Calculated properties

* La3GaO6 (R-3): DFT-PBEsol shear modulus of elasticity 36 GPa, Young's modulus 97 GPa
* Ag4MoO4 (I-4): DFT-r2SCAN shear modulus of elasticity 17 GPa, Young's modulus 46 GPa
* LiIn3GaP3TeS (C2): r2SCAN+rVV10 shear modulus of elasticity 25 GPa, Young's modulus 65 GPa
* SrCa2GeS4 (Cm): r2SCAN+rVV10 shear modulus of elasticity 29 GPa, Young's modulus 73 GPa
* NaPrSnSe3 (P3m1): r2SCAN+rVV10 shear modulus of elasticity 23 GPa, Young's modulus 58 GPa
* Al3NbO6 (P63/mmc): r2SCAN+rVV10 shear modulus of elasticity 133 GPa, Young's modulus 338 GPa
* ScMgAl2 (P4/mmm): r2SCAN+rVV10 shear modulus of elasticity 67 GPa, Young's modulus 155 GPa
* HgPt2O6 (Pnnm): DFT-PBEsol shear modulus of elasticity 55 GPa, Young's modulus 150 GPa
* Si3N4 (P-6): DFT-r2SCAN shear modulus of elasticity 143 GPa, Young's modulus 359 GPa; vs experiment: Si3N4 (P63/m): Young's modulus 303 GPa (ceramic, 300 to 1260 K, hot-pressed, mean over range); Si3N4 (phase not stated): shear modulus 123 GPa (isotropic average)
* MgHg2S3 (Imm2): r2SCAN+rVV10 shear modulus of elasticity 15 GPa, Young's modulus 42 GPa
* Mg2RhSi2 (C2/m): DFT-r2SCAN shear modulus of elasticity 48 GPa, Young's modulus 124 GPa
* Ti4Be5Si3 (P2): DFT-r2SCAN shear modulus of elasticity 150 GPa, Young's modulus 340 GPa
* Pb15Ti16SnO48 (P4mm): DFT-r2SCAN shear modulus of elasticity 44 GPa, Young's modulus 110 GPa
* ZnPd3O7 (Pnma): DFT-r2SCAN shear modulus of elasticity 31 GPa, Young's modulus 84 GPa
* Cd2PI (I-42d): r2SCAN+rVV10 shear modulus of elasticity 11 GPa, Young's modulus 31 GPa
* Al4Sb3As (P-43m): r2SCAN+rVV10 shear modulus of elasticity 35 GPa, Young's modulus 87 GPa
* As2Te3 (P-3m1): r2SCAN+rVV10 shear modulus of elasticity 20 GPa, Young's modulus 51 GPa
* Sr2CaNb4O8Te (P21/m): DFT-r2SCAN shear modulus of elasticity 59 GPa, Young's modulus 152 GPa
* Ba4PbBi2 (I-42d): DFT-r2SCAN shear modulus of elasticity 12 GPa, Young's modulus 31 GPa
* Mo3Re2Si3 (I4/m): DFT-r2SCAN shear modulus of elasticity 109 GPa, Young's modulus 289 GPa
* Ti9Ge7 (I-42m): DFT-r2SCAN shear modulus of elasticity 58 GPa, Young's modulus 154 GPa
* CaPtSn (F-43m): DFT-r2SCAN shear modulus of elasticity 22 GPa, Young's modulus 61 GPa
* TiTaWRe (F-43m): DFT-r2SCAN shear modulus of elasticity 76 GPa, Young's modulus 207 GPa
* PaOs3B (Pm-3m): r2SCAN+rVV10 shear modulus of elasticity 150 GPa, Young's modulus 385 GPa